Simulation summary

Compound  Space group  Case  observed  Functional  Result
(310) Sm$_{4}$Re$_{3}$Al$_{5}$ surface  C222$_{1}$, no. 20  -  -  DFT (r2SCAN)  surface energy 1.48 J/m²
wurtzite MgTe  P6$_{3}$mc, no. 186  -  density = 3.86 g/cm³ (wurtzite, calculated density); MgTe (phase not stated): cohesive energy = 2.86 eV per atom (heats of formation)  DFT (r2SCAN)  density 3.73 g/cm³; energy above competing phases -526 meV/atom; cohesive energy 3.05 eV/atom
CdZrSn$_{5}$O$_{13}$  C2/m, no. 12  -  -  hybrid DFT (HSE06)  formation energy -1.89 eV per atom
BaMgH3Br  Pnma  -  -  r²SCAN0  net magnetic moment 0.00 μB per atom
Ba$_{2}$Pb$_{2}$As$_{2}$O  R-3m, no. 166  -  -  vdW-DF3-opt2  formation energy -1.15 eV per atom
W$_{6}$MoSe$_{6}$S$_{8}$  R3, no. 146  neutral vacancy on the molybdenum sublattice (VMo)  -  r²SCAN+rVV10  change of the net moment by a vacancy 0.00 μB
(20-21) W$_{2}$OsN surface  P-6m2, no. 187  -  -  DFT (r2SCAN)  surface energy 3.47 J/m²
HfPt$_{5}$Zn$_{2}$  I4/mmm, no. 139  -  -  DFT (r2SCAN)  net magnetic moment 0.00 μB per atom
Ta6In3C4  P-6m2  -  -  DFT (r2SCAN)  volume 14.8 Å³ per atom
Pd$_{5}$Au$_{4}$Sn  P-4m2, no. 115  -  -  DFT (r2SCAN)  density 14.57 g/cm³; energy above competing phases 8 meV/atom; cohesive energy 3.98 eV/atom; states at Fermi level 0.23 per eV per atom
(100) double perovskite Sr$_{2}$MgMoO$_{6}$ surface  I4/m, no. 87  -  -  DFT (r2SCAN)  surface energy 1.16 J/m²
BeSiN2  Pmc21  -  -  hybrid DFT (HSE06)  formation energy -1.31 eV per atom
(101) Na$_{14}$Li surface  P4$_{2}$/mnm, no. 136  -  -  DFT (r2SCAN)  work function 2.69 eV
HfMoSi$_{2}$N$_{5}$  R3m, no. 160  -  -  DFT (r2SCAN)  net magnetic moment 0.00 μB per atom
CsRhPdSb2  I-4m2  -  -  r²SCAN+rVV10  net magnetic moment 0.00 μB per atom
ZrTi$_{5}$N$_{6}$  C2/m, no. 12  -  -  DFT (r2SCAN)  formation energy -1.91 eV per atom
GaSnTaO$_{6}$  P4$_{2}$nm, no. 102  -  -  DFT (LDA)  bulk modulus 229 GPa
CuMnS$_{2}$  Pna2$_{1}$, no. 33  -  -  DFT (r2SCAN)  net magnetic moment 1.00 μB per atom
YPd5Si  P4/mmm  -  -  DFT (r2SCAN)  volume 16.3 Å³ per atom
LaWB$_{4}$  Pbam, no. 55  -  -  r²SCAN+rVV10  formation energy -0.50 eV per atom
K2Ir8BeAl5Ge2  I4/mmm  -  -  DFT (r2SCAN)  bulk modulus 37 GPa
Mg3Mo6As2Se6  R-3  -  -  DFT (r2SCAN)  net magnetic moment 0.00 μB per atom
Ca$_{2}$PtO$_{4}$  P-62m, no. 189  -  -  DFT (r2SCAN)  formation energy -2.18 eV per atom
TlSr$_{2}$Cl$_{5}$  P2$_{1}$/c, no. 14  -  -  r²SCAN+rVV10  volume 27.3 Å³ per atom